Computed values

At the transition-state theory on rev-vdW-DF2//r2SCAN+rVV10 level, the reaction Mo(MeCp)(CO)2(NO) → Mo(MeCp)(CO)(NO)* + CO (Mo(MeCp)(CO)2(NO) = dicarbonyl(methylcyclopentadienyl)(nitrosyl)molybdenum) on a-SiO2 with an OH site density of 4.1 sites/nm² (1.45 nm² cell, gas at 10 Pa) (remark: this method missed its lab check on sticking probabilities; a lower path may exist; one patch of a glass that a learned potential made; the slab has a lower form; with estimated vibrations) shows a log10 of the rate constant from the adsorbed state in s⁻¹ at 250 °C of -4.9.
According to transition-state theory on ωB97M-V//r2SCAN+rVV10, the reaction N-H* + Ru(tmm)(CO)3 → N-Ru(CO)3(tmm·H)* (Ru(tmm)(CO)3 = tricarbonyl(trimethylenemethane)ruthenium) at a full inhibitor layer of methanesulfonic acid (bound by MeSO3H + NH2* → CH3SO3* + NH3; 3.4 per nm²), less one molecule per cell, on amorphous Si3N4 with 4.3 NH2 and 4.3 NH per nm² (1.16 nm² cell, gas at 10 Pa) (remark: not checked against measurements; its edge-sharing tetrahedra may be unusually reactive; one patch of a glass that a learned potential made; the slab has a lower form; with estimated vibrations) has a log10 of the rate constant from the adsorbed state in s⁻¹ at 250 °C of -6.2.
At the transition-state theory on ωB97M-V//r2SCAN+rVV10 level, the reaction butanal → C4H7O* + H* (as an enolate) on a-Al2O3 with an OH site density of 7.2 sites/nm² (1.11 nm² cell, gas at 10 Pa) (remark: r2SCAN+rVV10 missed its lab check on sticking probabilities; includes a surface proton's move; one patch of a glass that a learned potential made; the slab has a lower form; with estimated vibrations) shows a log10 of the rate constant from the adsorbed state in s⁻¹ at 250 °C of 1.4.